DFT results

* AlN, Ni_Al, charge +1, spin 1, about C3v symmetry, nucleus: Al with 4 N at 1.89 Å, 5.03 Å from the atom with the most spin: HSE06 (remark: may be spin-contaminated; the isotropic part lacks core polarization) aluminum-27 A-tensor principal value closest to zero -1.47 MHz, aluminum-27 A-tensor principal value ranked second by magnitude -1.59 MHz, largest-magnitude principal component of A(²⁷Al) -1.59 MHz
* corundum (Al2O3), F_O-C_Al associate, charge +3, spin 1/2, about C1 symmetry, nucleus: Al with 5 O at 1.81 to 2.00 Å, 2.0 Å from the atom with the most spin: HSE06 (remark: the isotropic part lacks core polarization) aluminum-27 A-tensor principal value closest to zero -10.7 MHz, aluminum-27 A-tensor principal value ranked second by magnitude -13.4 MHz, largest-magnitude principal component of A(²⁷Al) -13.7 MHz